Simulation summary

C14H10Ga2Cl4O4 [P-1] | r2SCAN+D4 (remark: doubtful) | effective mass of electrons: 5.82 mₑ